Computed values

With EAM (force field), we obtain for Mo$_{2}$NiPt [P2/m] (superlattice period 2 + 2) (remark: doubtful: it relaxed to a cell whose proportions differ from the given one's by over 8%) a bulk modulus K of 153 GPa. Calculations on Sr2Y2CuAgSeSTe4 [Amm2] (1 + 1 superlattice) with MACE-MPA-0 (machine-learned potential) yield a bulk modulus K of 39 GPa. Calculations on CaYSeS [P4mm] (superlattice period 2 + 2) with MACE-MPA-0 (machine-learned potential) yield a bulk modulus K of 67 GPa. With hybrid DFT (HSE06), we obtain for cubic tantalum(IV) carbide a bulk modulus K of 353 GPa. Measurements on it find a bulk modulus of 330 GPa (298 K, isothermal). With PET-MAD-S 1.6 (machine-learned potential), we obtain for CdPbAs2 [I-42d] a bulk modulus K of 50 GPa. Calculations on Cr$_{4}$CoNiB$_{4}$ [Pmmm] (superlattice period 1 + 1) with MACE-MPA-0 (machine-learned potential) yield a bulk modulus K of 292 GPa. With DFT (PBEsol), we obtain for Cd$_{2}$SeS [P3m1] (superlattice period 2 + 2) a bulk modulus K of 56 GPa. With DFT (r2SCAN), we obtain for SrCaGe$_{2}$N$_{2}$ [P4mm] (superlattice period 1 + 1) a bulk modulus K of 78 GPa. Calculations on Ta$_{2}$Mo$_{3}$W$_{3}$ [Pmmm] (superlattice period 1 + 1) with EAM (force field) yield a bulk modulus K of 262 GPa. Calculations on Ba$_{2}$MoWO$_{8}$ [I-4] (superlattice period 1 + 1) with SevenNet-l3i5 (machine-learned potential) yield a bulk modulus K of 54 GPa. Calculations on MgAl$_{2}$Se$_{2}$S$_{2}$ [P-4] (superlattice period 2 + 2) with PET-OMAD-S (machine-learned potential) yield a bulk modulus K of 37 GPa. With DFT (PBEsol), we obtain for BaSrO$_{2}$ [P-6m2] (superlattice period 1 + 1) a bulk modulus K of 83 GPa.